First-principles data

Calculations on the (010) face of orthorhombic CuGeAsS (Pmn2_1) with r2SCAN (remark: on (010), nearest to S) yield a barrier to splitting gaseous H2 in r2SCAN of 1.933 eV, a barrier to splitting adsorbed H2 in r2SCAN of 2.01 eV and a transition-state energy for splitting H2 in r2SCAN of 1.93 eV.

Calculations on the (0001) face of rhombohedral Ga8ZrC7 (R-3m) with r2SCAN (remark: on the second side of (0001), next to C and Ga) yield a barrier to splitting gaseous H2 in r2SCAN of 1.144 eV, an energy of H2's fragments side by side in r2SCAN of 0.17 eV and a transition-state energy for splitting H2 in r2SCAN of 1.14 eV.

With r2SCAN, we obtain for the (110) face of rock-salt BiY (remark: on (110), next to Bi and Y) a barrier to splitting gaseous H2 in r2SCAN of 0.948 eV, a barrier to splitting adsorbed H2 in r2SCAN of 1.16 eV and a transition-state energy for splitting H2 in r2SCAN of 0.95 eV.

With r2SCAN, we obtain for the (001) face of tetragonal TaHfSe (P4/nmm) (remark: on (001), next to Hf and Se) a barrier to splitting gaseous H2 in r2SCAN of 2.64 eV, an energy of H2's fragments side by side in r2SCAN of 2.60 eV and a transition-state energy for splitting H2 in r2SCAN of 2.64 eV.

Calculations on the (100) face of orthorhombic Pb8Mn11 (Pnma) with r2SCAN (remark: on the Mn side of (100), next to Mn) yield a barrier to splitting gaseous H2 in r2SCAN of 0.165 eV and an energy of H2's fragments side by side in r2SCAN of -0.77 eV.

Calculations on the (100) face of cubic InY3N (Pm-3m) with r2SCAN (remark: on the Y2N side of (100), with the saddle 0.06 eV below the gas) yield a barrier to splitting gaseous H2 in r2SCAN of 0 eV.

With r2SCAN, we obtain for the (100) face of cubic SiAs2 (remark: on (100), next to As and Si) a barrier to splitting gaseous H2 in r2SCAN of 0.899 eV, an energy of H2's fragments side by side in r2SCAN of 0.50 eV and a transition-state energy for splitting H2 in r2SCAN of 0.90 eV.

With r2SCAN, we obtain for the (001) face of tetragonal Mn2NiN2 (I4/mmm) (remark: on (001), next to Mn and N) a barrier to splitting gaseous H2 in r2SCAN of 1.094 eV, an energy of H2's fragments side by side in r2SCAN of 0.76 eV and a transition-state energy for splitting H2 in r2SCAN of 1.09 eV.

With r2SCAN, we obtain for the (11-20) face of trigonal ordered Hg0.8Cd0.2S (P3m1) (remark: on (11−20), next to Hg and S) a barrier to splitting gaseous H2 in r2SCAN of 1.17 eV, an energy of H2's fragments side by side in r2SCAN of 0.40 eV and a transition-state energy for splitting H2 in r2SCAN of 1.17 eV.

With r2SCAN, we obtain for the (001) surface of CuIn2AsTe2 (I-4m2) (remark: on (001), next to Cu and Te) a barrier to splitting gaseous H2 in r2SCAN of 1.859 eV, an energy of H2's fragments side by side in r2SCAN of 1.84 eV and a transition-state energy for splitting H2 in r2SCAN of 1.86 eV.

With r2SCAN, we obtain for the (121) face of tetragonal Cu4Ge (I4/m) (remark: on (121), next to Cu) a barrier to splitting gaseous H2 in r2SCAN of 0.428 eV, an energy of H2's fragments side by side in r2SCAN of -0.72 eV and a transition-state energy for splitting H2 in r2SCAN of 0.43 eV.

Calculations on the (102) surface of MgGeAs2 (I-42d) with r2SCAN (remark: on (102), nearest to As and Ge) yield a barrier to splitting gaseous H2 in r2SCAN of 0.52 eV, a barrier to splitting adsorbed H2 in r2SCAN of 0.63 eV and a transition-state energy for splitting H2 in r2SCAN of 0.52 eV.